Formula, Space group, Case, Functional, Result
Y4AlSe2, Cmcm, "(110) surface, 7.6 Å film", optPBE-vdW, work function 3.44 eV
SnHgNa2Se4, "I-4, #82", -, HSE06, E_f -0.74 eV per atom
Zn2HgS3, "P2_1, #4", "(110) slab, 11.4 Å thin film", GGA-PBEsol, electron affinity χ 4.33 eV
MnSi2, -, "(001) surface slab, around 15 angstroms thick, outermost silicon swapped out for gold", r²SCAN, electronic density of states near the Fermi level (within about 0.2 eV) 0.373 states/eV per atom; spin polarization P close to the Fermi level -10.45 %; largest on-site spin moment 2.880 μ_B